tetragonal Ca2ZrIr4Ga3 (P-4m2) by DFT-r2SCAN → unscreened plasma energy of free electrons 3.40 eV, least unscreened plasma energy over polarisations 2.31 eV, lowest plasmon 14.33 eV, sunlight absorbed by an opaque piece 47 %, daylight through a 10 nm film 29 %, width of hyperbolic range 0.00 eV
orthorhombic Fe6NiPt (Cmmm) by DFT-r2SCAN → unscreened plasma energy of free electrons 5.91 eV, least unscreened plasma energy over polarisations 5.71 eV, lowest plasmon 13.79 eV, plasmonic quality −ε1/ε2 at 633 nm 0.39, sunlight absorbed by an opaque piece 34 %, daylight through a 10 nm film 26 %
cubic ScRuRhSb (F-43m) by DFT-r2SCAN → unscreened plasma energy of free electrons 3.29 eV, lowest plasmon 17.22 eV, sunlight absorbed by an opaque piece 54 %, daylight through a 10 nm film 22 %, mean interband ε2 from 800 to 2500 nm 9.9
monoclinic Y3Pd2Cu (P21/m) by DFT-r2SCAN → unscreened plasma energy of free electrons 2.96 eV, least unscreened plasma energy over polarisations 2.56 eV, lowest plasmon 11.70 eV, plasmonic quality −ε1/ε2 at 633 nm 0.35, sunlight absorbed by an opaque piece 41 %, daylight through a 10 nm film 36 %
tetragonal Sr2Cu3AgAs4 (P-4m2) by DFT-r2SCAN → unscreened plasma energy of free electrons 4.25 eV, least unscreened plasma energy over polarisations 2.41 eV, lowest plasmon 14.31 eV, sunlight absorbed by an opaque piece 50 %, daylight through a 10 nm film 50 %, width of hyperbolic range 0.33 eV
rhombohedral Ni3Cu2Ge2 (R-3m) by DFT-r2SCAN → unscreened plasma energy of free electrons 5.66 eV, least unscreened plasma energy over polarisations 4.10 eV, lowest plasmon 16.99 eV, plasmonic quality −ε1/ε2 at 633 nm 0.01, sunlight absorbed by an opaque piece 40 %, daylight through a 10 nm film 30 %
Nb5Pt3 (Cmmm) by DFT-r2SCAN → unscreened plasma energy of free electrons 4.39 eV, least unscreened plasma energy over polarisations 3.48 eV, lowest plasmon 13.11 eV, plasmonic quality −ε1/ε2 at 633 nm 0.20, sunlight absorbed by an opaque piece 34 %, daylight through a 10 nm film 17 %
tetragonal ScHf4Rh5 (P4/mmm) by DFT-r2SCAN → unscreened plasma energy of free electrons 6.03 eV, least unscreened plasma energy over polarisations 5.97 eV, lowest plasmon 12.25 eV, plasmonic quality −ε1/ε2 at 633 nm 0.54, sunlight absorbed by an opaque piece 40 %, daylight through a 10 nm film 53 %
tetragonal La3Nb2N6 (I4/mmm) by DFT-r2SCAN → unscreened plasma energy of free electrons 2.82 eV, least unscreened plasma energy over polarisations 0.46 eV, lowest plasmon 12.88 eV, sunlight absorbed by an opaque piece 68 %, daylight through a 10 nm film 60 %, width of hyperbolic range 0.69 eV
orthorhombic Ca6Ag5Sb (Immm) by DFT-r2SCAN → unscreened plasma energy of free electrons 3.59 eV, least unscreened plasma energy over polarisations 2.90 eV, lowest plasmon 10.31 eV, plasmonic quality −ε1/ε2 at 633 nm 0.36, sunlight absorbed by an opaque piece 40 %, daylight through a 10 nm film 40 %
monoclinic Y4ZnSeS2 (P2/m) by DFT-r2SCAN → unscreened plasma energy of free electrons 2.90 eV, least unscreened plasma energy over polarisations 2.58 eV, lowest plasmon 14.93 eV, plasmonic quality −ε1/ε2 at 633 nm 0.25, sunlight absorbed by an opaque piece 50 %, daylight through a 10 nm film 44 %
Heusler GdAg2In by DFT-r2SCAN → unscreened plasma energy of free electrons 4.47 eV, lowest plasmon 11.74 eV, plasmonic quality −ε1/ε2 at 633 nm 0.34, sunlight absorbed by an opaque piece 44 %, daylight through a 10 nm film 34 %, mean interband ε2 from 800 to 2500 nm 25